Calculated properties

In on the Hf sublattice at the 180° domain boundary on (010) in polar orthorhombic Hf0.5Zr0.5O2 (Pca2_1, No. 29), opposite sign of tetragonal distortion in the two domains, no polar-layer offset, local Pbca structure, cations layered along [001], defect of charge -1 at fractional coordinates (0, 0, 0) of the paraelectric parent, wall area 53 Å² per defect by r2SCAN on r2SCAN+rVV10 geometries (remark: not checked against measurements; uncorrected for its images' field, which can attract the wall) → binding energy to the wall (positive if they attract) 0.032 eV, size of its energy difference between the two domains 0.000 eV
the gas-phase ion-pair formation e⁻ + SeOCl → SeCl⁺ + O⁻ + e⁻ by PBE0-D3(BJ)//ωB97X-D3(BJ) (remark: not checked against measurements) → thermochemical threshold energy at 0 K 11.86 eV
4H-SiC, F substituting for C (F_C), 4H polytype, charge 0, spin 1/2, on the quasi-cubic site of C, about Cs symmetry, nucleus: Si with 3 C at 1.83 to 1.85 Å, with the most spin by HSE06 hybrid DFT (remark: the isotropic part lacks core polarization) → isotropic ²⁹Si hyperfine coupling a -111 MHz, axial ²⁹Si hyperfine coupling b (A∥ = a + 2b) -54.1 MHz
CrB-type NbB by r2SCAN + spin-orbit coupling (remark: not checked against measurements) → ballistic conductance per area (across the (111) plane) 0.498 ×10¹⁵ S/m², ballistic conductance per area (mean over all planes) 0.515 ×10¹⁵ S/m²
H-passivated GaP(001) with a 2×2 reconstruction, reaction Ga(CH3)3(g) + H* → Ga(CH3)2* + CH4(g) (exchange with a surface group; the molecule's C atom bonds to the surface group's H atom, and the rest of the molecule stays on the surface) at a surface P atom, 1 H atom per dimer, A_cell = 1.18 nm² by transition-state theory on rev-vdW-DF2//r2SCAN+rVV10 (remark: not checked against measurements) → log10 of the rate of crossing the barrier in s⁻¹ (from the gas at 1 Torr, per free site, 400 °C) -2.3, log10 of the rate of crossing the barrier in s⁻¹ (from the gas at 1 Torr, per free site, 550 °C) -1.8, log10 of the rate of crossing the barrier in s⁻¹ (from the gas at 1 Torr, per free site, 700 °C) -1.5, log10 of the rate constant of crossing the barrier in s⁻¹ (from the adsorbed state, 400 °C) 4.9, log10 of the rate constant of crossing the barrier in s⁻¹ (from the adsorbed state, 550 °C) 6.3, log10 of the rate constant of crossing the barrier in s⁻¹ (from the adsorbed state, 700 °C) 7.3
alpha-Al2O3 [#167], C substituting for O (C_O), 1×10²⁰ cm⁻³ of defects in the -2 charge state, neglecting phonon-carrier scattering by r2SCAN + T-matrix and Boltzmann transport (remark: this method missed its lab check on dopants that give free carriers; the defect's scattering is probably a little low; the change in the bonds probably reaches beyond the atoms calculated) → lattice thermal conductivity at 300 K (perpendicular to c) 33.5 W/(m K), lattice thermal conductivity at 300 K (along c) 35.0 W/(m K)
initially clean TiN(100) with 5.6 nm⁻² of N replaced, each by 3 Cl, reaction N(surface) + 3 HCl(g) → 3 Cl(surface) + NH3(g), lateral cell area of 0.71 nm² by RPBE//r2SCAN+rVV10 (remark: not checked against measurements; a rebuilt layer, which a real surface needn't reach) → mean reaction energy (from zero up to this coverage) -1.08 eV, mean reaction energy (from 2.8 per nm² up to this coverage) -0.23 eV
clean m-ZrO2(-111), O atom (bonded to Mo, and to Zr of the surface) of intact adsorbed MoO2Cl2, 0.75 nm⁻² coverage by r2SCAN ΔSCF on r2SCAN+rVV10 geometries (remark: not checked against measurements; at best metastable, as a reacted form is lower) → core-level O 1s binding-energy shift (relative to O bonded to Mo in gaseous MoO2Cl2) -2.63 eV, initial-state part of the O 1s shift (relative to O bonded to Mo in gaseous MoO2Cl2) -1.08 eV, final-state (screening) part of the O 1s shift (relative to O bonded to Mo in gaseous MoO2Cl2) -1.55 eV